Calculated properties

Compound, Symmetry, Case, Method, Remark, Result
TaNb7C8, Fmm2, -, GGA-PBEsol, -, formation energy -0.22 eV per atom
GeHfO4, "Pmmm, no. 47", 5 GPa, rSCAN, -, hole mass (harmonic mean over directions) 1.935 m_e
InN2Sc, "P3m1, no. 156", -, mBJ, -, electron effective mass 0.29 electron masses
AlCoTi2, "R3m, no. 160", -, GGA-PBE, -, "resistivity times mean free path, ρλ (mean over directions) 13.80 10⁻¹⁶ Ω m²; resistivity times mean free path, ρλ (in the basal plane) 12.09 10⁻¹⁶ Ω m²; resistivity times mean free path, ρλ (along c) 19.22 10⁻¹⁶ Ω m²"
LaLuO6Y2, "I-42m, no. 121", -, r²SCAN, doubtful, electron effective mass 1.31 electron masses
AlB5N4P2, "P3m1, no. 156", 1.5 GPa, rev-vdW-DF2, -, change in volume -8.789 %
Hf2KO6Y, "P4/mmm, no. 123", -, GGA-PBE, -, formation energy -3.13 eV per atom
CMn3Sn, "R-3m, no. 166", -, MACE-MPA-0 (machine-learned potential), doubtful, elastic Debye temperature 406.5 K
hexagonal CdH2O2, -, -, vdW-DF-C09, -, elastic constant C33 71.86 GPa; elastic constant C44 24.55 GPa; Poisson's ratio (Hill average) 0.305
CSiTi4, "Imma, no. 74", -, GGA-PBE, -, volume 15.8 Å³ per atom
AlCsSe2, "Fd-3m, no. 227", -, GGA-PBEsol, doubtful, hole mass (harmonic mean over directions) 0.783 m_e
AsSbSe2Te, "R3m, no. 160", -, PBE+D3(BJ), -, density 6.233 g/cm³; mean distance to the nearest neighbour 2.780 Å; lattice constant a 3.988 Å; lattice constant c 27.99 Å; mean distance from the As site to its 6 nearest neighbours 2.812 Å
CoPd3Si4, Pm, +2.4% biaxial strain in the (001) plane, GGA-PBE, -, density of states at the Fermi level 0.270 states/eV per atom
Ir4ScSm, "F-43m, no. 216", -, GGA-PBEsol, -, density of states within about 0.2 eV of the Fermi level 2.084 states/eV per atom; spin polarisation near the Fermi level 73.73 %; largest spin moment on one atom 5.266 μB
HfO6Pb2Ti, "P4mm, no. 99", -, GGA-PBEsol, without LO-TO splitting, highest zone-center phonon 777 cm⁻¹
C3GePb4, "P3m1, no. 156", -, LDA, -, density of states within about 0.2 eV of the Fermi level 0.300 states/eV per atom
Si7Sn5, "P3m1, no. 156", "+1.6% biaxial strain in (10-10), no Poisson relaxation", LDA, -, "energy relative to the unstrained cell 6.517 meV/atom; mean in-plane stress, positive in tension 2.501 GPa"
Al2GaInSb4, "Pmm2, no. 25", 4 GPa, r2SCAN+D4, -, hole mass (harmonic mean over directions) 0.162 m_e
CuAu-I ordered InGaAs2, P-4m2, -, PBEsol+SOC, -, energy relative to the P3m1 structure -18.45 meV/atom
C2HfSi, "P3m1, no. 156", -, optB88-vdW, -, electron effective mass 0.81 electron masses
MgNa2Se2, "Ibam, no. 72", -, mBJ, -, electron effective mass 0.32 electron masses
In2TeSe, R3m, -, optB86b-vdW, -, lowest optical phonon at the zone centre (negative if imaginary) 33.42 cm⁻¹
AgAu2Pt, F-43m, -, PET-MAD-S 1.6 (machine-learned potential), without LO-TO splitting, highest zone-center phonon 144 cm⁻¹
Al2As2GaP, "P3m1, no. 156", -, GW (G0W0 from PBE), -, theoretical smallest direct gap 1.873 eV